Simulation summary

r2SCAN run on gallium niobate [Pnc2, #30] finished: root-mean-square displacement of Ga along one axis at 0 K = 0.038 Å, root-mean-square displacement of Nb along one axis at 0 K = 0.032 Å, root-mean-square displacement of O along one axis at 0 K = 0.053 Å